Calculated properties

the reaction MoOBr2* → MoBr2* + O* on Mo(110) was studied in RPBE//rev-vdW-DF2 (remark: the saddle has no imaginary mode on a rigid slab; the barrier may be too low, as DFT didn't follow the whole path; the top lies below the separated reactants or products), where its reaction barrier measured from the adsorbed reactant equals -0.01 eV.
Within optB88-vdW//rev-vdW-DF2, the reaction Ru(EtCp)2* → Ru(cyclo[C(CHCH3)CHCHCHCH])(EtCp)* + H* on Ru(0001) precovered with 1.3 (EtCp) per nm² (1.59 nm² cell) (remark: the same calculation in rev-vdW-DF2 missed its lab check on clean surfaces' barriers) is found to have a reaction barrier measured from the adsorbed reactant of 0.68 eV and a transition-state energy relative to that on the clean surface, both referenced to the gas phase of 0.35 eV.
the reaction Rh(acac)(cod)* → Rh(cyclo[CH2CH2CHCHCH2CHCHCH])(acac)* + H* on Rh(111) precovered with 5.7 NH per nm² (1.57 nm² cell, acac: acetylacetonate, cod: 1,5-cyclooctadiene) was studied in optB88-vdW//rev-vdW-DF2 (remark: the same calculation in rev-vdW-DF2 missed its lab check on clean surfaces' barriers), where its reaction barrier measured from the adsorbed reactant equals 1.94 eV and its transition-state energy referenced to the vapor-phase reactant equals 0.35 eV.
Within RPBE//rev-vdW-DF2, the reaction CCHCHCHCC* → CCHCHCHC* + C* on Ir(111) is found to have a reaction barrier measured from the adsorbed reactant of 1.04 eV.